DFT results

wolframite-type InNbO$_4$, -1% equibiaxial strain in (001) / r²SCAN (remark: doubtful) / hole mass (harmonic mean over directions): 1.963 m_e
Ba4BiTe2Br (space group I4/mmm) / MS-B86bl / hole mass (harmonic mean over directions): 0.391 m_e
LiScSn2O6 (space group R3) / HSE (remark: doubtful) / hole mass (harmonic mean over directions): 4.395 m_e
Rb2FeSe2O6 (space group R-3m) / OFR2 / hole mass (harmonic mean over directions): 7.156 m_e / largest spin moment on one atom: 3.578 μB
InGa3Al4N8 (space group P3m1) / GGA-PBEsol / hole mass (harmonic mean over directions): 0.779 m_e
cesium sodium vanadium oxide CsNa$_2$VO$_4$ (space group I-42m) / WC (remark: doubtful) / hole mass (harmonic mean over directions): 2.111 m_e
InSeCl (space group P3m1) / TASK (remark: doubtful) / hole mass (harmonic mean over directions): 0.525 m_e
RbSr2BiO5 (space group Immm) / HSE (remark: doubtful) / hole mass (harmonic mean over directions): 2.576 m_e
ordered CdS$_{0.25}$Se$_{0.5}$Te$_{0.25}$ (space group I-42m) / GGA-PBEsol / hole mass (harmonic mean over directions): 0.167 m_e / shear modulus (Hill average): 15.45 GPa / Young's modulus (Hill average): 42.13 GPa / elastic constant C11: 63.44 GPa / elastic constant C12: 45.35 GPa
strontium thallium aluminum selenide SrTlAlSe$_4$ (space group P4/nbm) / SG4 (remark: doubtful: the gap is so narrow that the bands may be inverted) / hole mass (harmonic mean over directions): 0.982 m_e
C$_6$H$_7$NSe$_3$ (space group P2$_1$/m) / r²SCAN (remark: doubtful) / hole mass (harmonic mean over directions): 1.292 m_e
MgGeO$_3$ (space group R3), R3 chemical order, 88% hetero-pairs / AM05 (remark: doubtful) / hole mass (harmonic mean over directions): 2.354 m_e